Simulation summary

r²SCAN run on cubic magnesium orthosilicate (Mg2SiO4) [Fd-3m, no. 227], substitutional Pd on the Si site, site fraction 1/8 finished: net spin magnetic moment per cell = 4 μB, maximum spin magnetic moment on a single atom = 1.699 μB
GGA-PBEsol run on monoclinic Y3In3SeS5 [Cm, no. 8] finished: theoretical E_gap = 0.59 eV
MVS run on HgTeSe2 [C2/m] (remark: doubtful) finished: electron band mass = 0.27 m0
vdW-DF run on trigonal HfPtGe [P31m, no. 157], neutral H interstitial, 27-atom supercell finished: DOS within ~0.4 eV of EF = 0.338 states/eV per atom
HSEsol run on CsCl-type thorium monoselenide, (110) surface plane, 15.3 Å thick layer (remark: doubtful: it includes the strain energy of another functional's geometry) finished: surface energy σ = 1.26 J/m2
HISS run on Zr3IrRhAuZn3 [P3], Al substituting for Zn, 1 in 9 finished: DOS within ~0.4 eV of EF = 0.445 states/eV per atom
r²SCAN run on hexagonal Ta2Nb2VN5 [P-6m2, no. 187], neutral antisite vanadium on the Ta sublattice, 40-atom supercell finished: average displacement of first-nearest-neighbor atoms away from the defect site = -0.026 angstrom, max. displacement of host atoms = 0.047 angstrom
GGA-PBEsol run on orthorhombic Mg2Zn3S4Se [Imm2, no. 44], neutral S vacancy (site 4 of 4), pure-element reservoirs, 30-atom supercell finished: formation energy E_f = 3.71 eV
SCAN+rVV10 run on M-gadolinium niobate finished: maximum spin magnetic moment on a single atom = 6.829 μB
GGA-PBEsol run on RbPdF6, (11-20) film, about 8 Å thick (on the ordered crystal's own axes), with Br for the outermost F finished: avg. NN distance rNN = 2.143 angstrom, out-of-plane distance between the outermost atoms = 8.228 angstrom, distance from a substituted site to the nearest host atom in the film = 2.386 angstrom
MS0 run on triclinic Ir3Cu4Al3 [P-1, no. 2] finished: DOS within ~0.4 eV of EF = 0.457 states/eV per atom
r2SCAN50 run on Ba3WO6 [P21/c] finished: theoretical maximum bandgap in the neighbourhood of the Fermi energy = 7.436 eV, theoretical energy gap between occupied and unoccupied states = 7.436 eV
GGA-PBEsol run on tetragonal Ba2CoN2 [I4/mmm, no. 139], (001) surface plane, 19.0 Å thick layer (remark: doubtful) finished: areal magnetocrystalline anisotropy energy density of the film (easy axis positive) = 0.246 mJ/m²
r²SCAN run on hexagonal LaIrZn [P-6m2, no. 187] finished: ΔEf = -0.61 eV atom⁻¹
GGA-PBEsol run on MgCe2Cu2 [P4/mbm], (100) surface, 7.7 Å film finished: magnetic moment per atom = 0.35 Bohr magnetons per atom
DD-r2SCANH run on rhombohedral SnSiO3 [R-3, no. 148] finished: theoretical maximum bandgap in the neighbourhood of the Fermi energy = 3.940 eV, theoretical energy gap between occupied and unoccupied states = 3.940 eV
MACE-MPA-0 (machine-learned potential) run on orthorhombic AgCNS, substitutional Sn on the S site, site fraction 1/8 finished: substitution energy E_sub = 1.24 eV
GGA-PBEsol run on cubic Sr4TaTi3O12 [Im-3m, no. 229], neutral B interstitial, pure-element reservoirs, 40-atom supercell finished: formation energy E_f = 4.88 eV
MS-PBEl run on MoOCl3 [C2] finished: theoretical maximum bandgap in the neighbourhood of the Fermi energy = 1.049 eV, theoretical energy gap between occupied and unoccupied states = 0.751 eV
r²SCAN run on BaGdO2 [R-3m], (11-20) surface, 7.1 Å film finished: work function φ = 2.44 eV
optB86b-vdW run on MgLa2Al7 [P-4m2], Pb substituting for Al (site 2 of 5), 1 in 28 (remark: doubtful: it includes the strain energy of another functional's geometry) finished: substitution energy E_sub = 1.11 eV
r²SCAN run on trigonal BaMgAu2Zn2 [P-3m1, no. 164], (10-10) surface plane, 3.9 Å thick layer finished: avg. NN distance rNN = 2.779 angstrom, film thickness t from the outermost nuclear positions = 3.329 angstrom, minimum interatomic distance = 2.600 angstrom
r2SCAN+SOC run on monoclinic SrCaAg [C2/m, no. 12], (001) surface plane, 21.7 Å thick layer finished: surface energy σ = 0.57 J/m2
SOGGA run on L12 Pt3In finished: DOS within ~0.4 eV of EF = 0.680 states/eV per atom
HSE run on tetragonal NiCu3 [P4/mmm, no. 123], (110) surface plane, 3.5 Å thick layer finished: spin polarization near EF = -12.00 %, maximum spin magnetic moment on a single atom = 0.882 μB
r2SCAN+rVV10 run on orthorhombic CoNiAgCu [Pmm2, no. 25], substitutional Cd on the Ag site, site fraction 1/8 (remark: doubtful: it includes the strain energy of another functional's geometry) finished: substitution energy E_sub = -0.36 eV
HSE run on In3GaAl3P7 [R3m], Mg substituting for In (site 1 of 3), 1 in 9 finished: substitution energy E_sub = 0.43 eV
HSE run on FeCoGaSi [F-43m], (110) surface, 7.9 Å film (remark: doubtful: it includes the strain energy of another functional's geometry) finished: surface energy σ = 1.76 J/m2
vdW-DF3-opt2 run on tetragonal Ti2FePtSb2 [I-42d, no. 122], (110) surface plane, 6.4 Å thick layer finished: theoretical E_gap = 0.18 eV
HSE run on monoclinic Ta2Nb3Te4 [Cm, no. 8] (remark: doubtful: the cell and its end members may not have kept one structure) finished: ΔH_mix relative to Nb5Te4 (I4/m) and Ta5Te4 (I4/m) = 9.406 meV/atom
r²SCAN run on rhombohedral Co4PtNi3 [R3m, no. 160], (11-20) surface plane, 6.3 Å thick layer finished: surface energy σ = 2.23 J/m2
TPSS run on monoclinic ZrTiTe3 [P2_1/m, no. 11] finished: theoretical E_gap = 0.00 eV